DFT results

* additional S atom in a-Ti37Al27C36, mean over cells, most stable site half filled in equilibrium with ideal triplet S2 gas: r2SCAN (remark: not checked against measurements; a site's energy may be too low, if the glass itself settled; a cell of the glass isn't fully settled; a most stable site has a host atom moved to another place, and a lower one may have been missed; the glass itself settled at a site, which makes this unsure; a learned potential made the glass) log10 of the gas pressure in bar at 25 °C -64.1, log10 of the gas pressure in bar at 100 °C -49.2, log10 of the gas pressure in bar at 400 °C -22.9
* additional H atom in a-Ta50Si20N30, mean over cells, most stable site half filled in equilibrium with ideal H2 gas: PBEsol on rescaled r2SCAN geometries (remark: not checked against measurements; a learned potential made the glass) log10 of the gas pressure in bar at 25 °C -2.8, log10 of the gas pressure in bar at 100 °C -0.8, log10 of the gas pressure in bar at 400 °C 2.7
* additional O atom in a-Ti35Al15N50, mean over cells, most stable site half filled in equilibrium with ideal triplet O2 gas: RPBE on rescaled r2SCAN geometries (remark: not checked against measurements; a most stable site has a host atom moved to another place, and a lower one may have been missed; a learned potential made the glass) log10 of the gas pressure in bar at 25 °C -140.7, log10 of the gas pressure in bar at 100 °C -110.5, log10 of the gas pressure in bar at 400 °C -57.0
* additional He atom in a-Ta2N, mean over cells, most stable site half filled in equilibrium with ideal He gas: PBEsol on rescaled r2SCAN geometries (remark: not checked against measurements; a cell of the glass isn't fully settled; a most stable site has a host atom moved to another place, and a lower one may have been missed; a learned potential made the glass) log10 of the gas pressure in bar at 25 °C 29.0, log10 of the gas pressure in bar at 100 °C 24.4, log10 of the gas pressure in bar at 400 °C 16.2